Task: estimate the HISS result for a (001) film of MgZrSn (about 8 Å thick (on the ordered crystal's own axes), with Pb for the outermost Sn).
Answer: calculated E_g 0.00 eV

Task: estimate the HSE06 result for the (010) surface of Hf2TiN (space group Immm) (10.2 Å film).
Answer: calculated E_g 0.00 eV